Relaxed structures from a DFT study of Ge on Zr's site next to interstitial O in ZrO2 (P21/c)

They can include metastable forms, forms that only their symmetry keeps from distorting, and reference structures, such as a clean host or a free molecule. Many lattices were held, and may come from another functional. Learned potentials proposed many of the starting structures, and made any amorphous part.

A supercell with the defect (1 Ge, 49 O and 23 Zr atoms, charge +1, net moment 1 μB), relaxed in r2SCAN:
73
Lattice="-6.0151 5.2249 5.2704 -6.0151 -5.2249 5.2704 3.43 0 10.5114" pbc="T T T"
O -3.479 0.925 3.414
Zr -1.762 -0.152 3.778
Zr -4.663 -2.834 4.169
Zr -4.675 2.404 4.176
O -2.912 -1.715 4.486
O -1.167 1.495 4.916
O -5.764 -1.263 5.373
O -5.777 3.936 5.424
O -0.663 -1.057 5.594
O -3.916 -3.514 6.058
O -3.877 1.681 6.052
Zr -2.145 2.784 6.325
Zr -2.219 -2.407 6.385
Zr -5.11 0.228 6.784
O -3.443 -0.963 7.185
Ge -0.029 -0.185 7.164
O -1.431 1.129 7.625
O -6.662 -3.873 7.691
O -6.667 1.341 7.785
O -6.228 -1.329 7.982
O -1.053 -1.427 8.08
O -6.224 3.9 8.102
O -4.348 -4.316 8.7
O -9.514 0.888 8.706
O -4.346 0.906 8.717
O 0.679 0.617 8.772
Zr 2.541 -0.255 9.042
Zr -7.797 -0.191 9.004
Zr -2.686 -0.249 9.041
Zr -5.597 -2.793 9.284
Zr -5.53 2.408 9.442
O -3.844 -1.796 9.834
O -9.006 -1.664 9.754
O -3.844 3.529 9.756
O -1.979 1.298 10.339
O -7.117 1.326 10.412
O -6.604 -1.22 10.626
O -1.461 -1.239 10.647
O 0.371 1.753 11.263
O -5.054 -4.043 11.4
O -4.808 1.767 11.354
Zr -3.054 2.835 11.609
Zr -2.927 -2.314 11.687
Zr -5.948 0.221 12.05
Zr -0.781 0.265 12.026
Zr -11.1 0.197 12.065
O -4.997 -2.941 12.159
O 0.926 -0.844 12.343
O -4.105 -0.704 12.301
O -9.408 -0.931 12.382
O -4.356 4.26 12.428
O -2.43 -3.875 13.04
O -2.367 1.369 13.026
O -7.535 1.306 13.051
O -7.092 -1.416 13.251
O -1.847 -1.333 13.268
O -1.955 3.901 13.261
O -5.238 0.802 14.02
Zr -8.645 -0.232 14.251
Zr -3.454 -0.195 14.25
Zr -6.362 -2.883 14.586
Zr -6.372 2.318 14.741
O -4.619 -1.814 14.866
O -4.643 3.409 15.008
O -2.811 -3.969 15.637
O -8.001 1.279 15.707
O -2.807 1.273 15.671
O -7.49 -1.271 15.883
O -5.67 1.739 16.652
Zr -3.926 -2.391 16.832
Zr -3.936 2.839 16.936
Zr -6.857 0.195 17.317
O -5.116 -0.882 17.586

A supercell with the defect (1 Ge, 49 O and 23 Zr atoms, charge +1, net moment 1 μB), relaxed in HSE06:
73
Lattice="-6.0151 5.2249 5.2704 -6.0151 -5.2249 5.2704 3.43 0 10.5114" pbc="T T T"
O -3.463 0.952 3.399
Zr -1.762 -0.146 3.788
Zr -4.662 -2.833 4.171
Zr -4.671 2.403 4.18
O -2.928 -1.69 4.51
O -1.153 1.512 4.901
O -5.781 -1.265 5.38
O -5.791 3.938 5.436
O -0.684 -1.059 5.621
O -3.904 -3.533 6.034
O -3.863 1.664 6.029
Zr -2.141 2.782 6.316
Zr -2.228 -2.405 6.385
Zr -5.106 0.231 6.778
O -3.454 -0.976 7.199
Ge -0.035 -0.206 7.185
O -1.422 1.122 7.623
O -6.644 -3.866 7.68
O -6.654 1.341 7.776
O -6.239 -1.321 7.986
O -1.069 -1.428 8.1
O -6.236 3.904 8.119
O -4.332 -4.287 8.674
O 0.696 0.645 8.743
O -9.504 0.913 8.686
O -4.33 0.927 8.684
Zr 2.536 -0.261 9.044
Zr -7.809 -0.187 9.004
Zr -2.689 -0.244 9.037
Zr -5.596 -2.777 9.272
Zr -5.521 2.397 9.434
O -3.844 -1.773 9.837
O -9.022 -1.639 9.779
O -3.862 3.553 9.781
O -1.968 1.302 10.334
O -7.108 1.339 10.402
O -6.619 -1.208 10.627
O -1.465 -1.227 10.66
O 0.383 1.733 11.249
O -4.781 1.721 11.313
O -5.023 -4.13 11.381
Zr -3.064 2.838 11.61
Zr -2.909 -2.292 11.683
O -4.978 -3.005 12.038
Zr -5.946 0.226 12.046
Zr -0.772 0.273 12.039
Zr -11.093 0.203 12.066
O -4.135 -0.756 12.334
O -9.421 -0.95 12.405
O 0.914 -0.859 12.379
O -4.382 4.199 12.473
O -2.417 -3.867 13.027
O -7.522 1.299 13.041
O -2.358 1.366 13.02
O -7.099 -1.427 13.258
O -1.858 -1.323 13.28
O -1.966 3.906 13.271
O -5.216 0.84 13.989
Zr -8.654 -0.236 14.244
Zr -3.461 -0.198 14.251
Zr -6.37 -2.888 14.598
Zr -6.363 2.314 14.746
O -4.645 -1.786 14.896
O -4.665 3.444 15.051
O -2.801 -3.966 15.626
O -7.985 1.285 15.698
O -2.794 1.274 15.663
O -7.511 -1.267 15.895
O -5.653 1.714 16.633
Zr -3.934 -2.385 16.831
Zr -3.942 2.849 16.944
Zr -6.859 0.198 17.319
O -5.133 -0.902 17.613

A supercell with the defect (1 Ge, 49 O and 23 Zr atoms, charge +1, net moment 1 μB), relaxed in PBEsol:
73
Lattice="-6.0151 5.2249 5.2704 -6.0151 -5.2249 5.2704 3.43 0 10.5114" pbc="T T T"
O -3.476 0.924 3.411
Zr -1.764 -0.166 3.775
Zr -4.666 -2.841 4.17
Zr -4.675 2.395 4.177
O -2.917 -1.719 4.488
O -1.176 1.489 4.915
O -5.765 -1.263 5.374
O -5.779 3.936 5.425
O -0.672 -1.066 5.583
O -3.915 -3.516 6.055
O -3.877 1.682 6.05
Zr -2.147 2.794 6.328
Zr -2.22 -2.405 6.384
Zr -5.111 0.232 6.784
O -3.442 -0.961 7.184
Ge -0.027 -0.177 7.158
O -1.436 1.144 7.636
O -6.662 -3.873 7.692
O -6.665 1.339 7.784
O -6.23 -1.332 7.981
O -1.058 -1.428 8.079
O -6.227 3.896 8.1
O -4.347 -4.315 8.697
O -9.507 0.89 8.703
O -4.346 0.904 8.714
O 0.692 0.627 8.768
Zr -2.687 -0.256 9.043
Zr 2.549 -0.263 9.045
Zr -7.795 -0.2 9.003
Zr -5.602 -2.801 9.287
Zr -5.531 2.397 9.442
O -3.847 -1.795 9.836
O -9.01 -1.665 9.759
O -3.846 3.527 9.755
O -1.976 1.299 10.34
O -7.114 1.319 10.414
O -6.608 -1.224 10.626
O -1.464 -1.235 10.648
O 0.376 1.749 11.257
O -4.803 1.764 11.349
O -5.068 -4.028 11.384
Zr -3.049 2.837 11.605
Zr -2.927 -2.312 11.692
Zr -0.785 0.272 12.025
Zr -11.104 0.204 12.067
Zr -5.95 0.225 12.052
O -4.983 -2.933 12.166
O 0.919 -0.851 12.349
O -4.109 -0.706 12.308
O -9.413 -0.931 12.386
O -4.346 4.261 12.428
O -2.419 -3.875 13.044
O -2.363 1.369 13.025
O -7.533 1.307 13.053
O -7.096 -1.409 13.253
O -1.85 -1.333 13.272
O -1.955 3.898 13.261
O -5.23 0.812 14.011
Zr -8.645 -0.236 14.252
Zr -3.451 -0.2 14.252
Zr -6.363 -2.886 14.584
Zr -6.374 2.313 14.74
O -4.627 -1.801 14.878
O -4.649 3.416 15.013
O -2.809 -3.971 15.639
O -7.996 1.279 15.708
O -2.805 1.272 15.67
O -7.495 -1.267 15.883
O -5.661 1.731 16.645
Zr -3.924 -2.383 16.833
Zr -3.933 2.843 16.936
Zr -6.859 0.201 17.318
O -5.122 -0.888 17.595

A supercell with the defect (1 Ge, 49 O and 23 Zr atoms, charge +1, net moment 1 μB), relaxed in RPBE:
73
Lattice="-6.0151 5.2249 5.2704 -6.0151 -5.2249 5.2704 3.43 0 10.5114" pbc="T T T"
O -3.498 0.894 3.435
Zr -1.762 -0.159 3.769
Zr -4.665 -2.839 4.165
Zr -4.678 2.397 4.173
O -2.897 -1.742 4.456
O -1.178 1.479 4.927
O -5.749 -1.26 5.365
O -5.763 3.938 5.415
O -0.653 -1.063 5.567
O -3.931 -3.494 6.079
O -3.89 1.699 6.075
Zr -2.149 2.789 6.328
Zr -2.218 -2.408 6.381
Zr -5.114 0.23 6.786
O -3.433 -0.946 7.166
Ge -0.024 -0.175 7.151
O -1.444 1.14 7.634
O -6.679 -3.873 7.695
O -6.679 1.345 7.789
O -6.218 -1.334 7.976
O -1.05 -1.438 8.067
O -6.214 3.897 8.09
O -4.364 -4.336 8.722
O -9.525 0.862 8.73
O -4.366 0.884 8.748
O 0.667 0.592 8.816
Zr -2.689 -0.256 9.044
Zr 2.551 -0.256 9.043
Zr -7.791 -0.196 9.004
Zr -5.605 -2.803 9.288
Zr -5.541 2.409 9.447
O -8.994 -1.687 9.728
O -3.832 3.505 9.73
O -3.842 -1.812 9.824
O -1.992 1.296 10.343
O -7.128 1.312 10.418
O -6.591 -1.227 10.623
O -1.452 -1.241 10.637
O 0.352 1.784 11.289
O -5.042 -3.979 11.418
O -4.836 1.809 11.39
Zr -3.048 2.835 11.604
Zr -2.931 -2.323 11.686
Zr -5.948 0.22 12.049
Zr -0.787 0.265 12.018
Zr -11.106 0.2 12.065
O -4.985 -2.91 12.26
O 0.942 -0.819 12.305
O -4.079 -0.661 12.266
O -9.401 -0.911 12.358
O -4.325 4.301 12.4
O -2.433 -3.88 13.048
O -2.377 1.374 13.031
O -7.547 1.307 13.054
O -7.091 -1.411 13.248
O -1.836 -1.34 13.259
O -1.94 3.896 13.252
O -5.258 0.765 14.047
Zr -3.45 -0.196 14.247
Zr -8.644 -0.232 14.251
Zr -6.362 -2.881 14.584
Zr -6.373 2.313 14.738
O -4.604 -1.829 14.848
O -4.62 3.374 14.97
O -2.822 -3.971 15.644
O -8.012 1.274 15.71
O -2.82 1.269 15.675
O -7.478 -1.27 15.873
O -5.687 1.767 16.676
Zr -3.923 -2.385 16.83
Zr -3.932 2.839 16.93
Zr -6.856 0.194 17.313
O -5.098 -0.855 17.558
